Calculated properties

crystal & symmetry & case & method & remark & result \\
\hline
tetragonal SrPd$_4$In$_6$ & I-42m & (100)-oriented surface, t$_{film}$ = 10.5 Å & WC & - & workfunction 3.9 eV \\
monoclinic Rb$_3$RhClF$_5$ & Cm & - & PBEsol & - & maximum phonon frequency at Γ (simulation cell) 505.9 cm^-1 \\
B1 PuTe & - & (110)-oriented surface, t$_{film}$ = 6.5 Å & HSEsol & - & theoretical energy gap 0.0 eV \\
NiCu$_2$Al$_2$ & - & slab model of the (0001) surface, around 10 Å in thickness, indices relative to the ordered structure's axes, outermost Al exchanged for In & PBEsol & - & workfunction 3.7 eV \\
Hf2TiSiC4 & P3m1 & (11-20) surface, 5.1 Å film & HSE06 & - & ionisation energy 3.2 eV \\
trigonal In$_2$AlNAs$_2$ & P3m1 & - & SG4 & - & DOS within ~0.2 eV of E$_F$ 0.117 states/eV per atom \\
trigonal Ca$_2$Cu$_4$SiGe & P-3m1 & (10-10)-oriented surface, t$_{film}$ = 7.1 Å & optB88-vdW & doubtful: it includes the strain energy of another functional's geometry & E$_{surf}$ 1.2 J/m² \\
monoclinic Mg$_2$Zn$_8$Se$_2$TeS$_7$ & Pm & - & LDA & - & hole effective mass (harmonic mean over directions) 0.353 m0 \\